r²SCAN+rVV10 gives Tl2Te3 (C2/c) a hole mass (at 3° from [10−1]) of 0.18 m_e, a hole mass (at 23° from the normal to the ab plane) of 0.80 m_e and a hole mass (along b) of 0.81 m_e.

r2SCAN predicts that La2MgY6 (Pnnm) has a states at the Fermi level of 1.03 per eV per atom.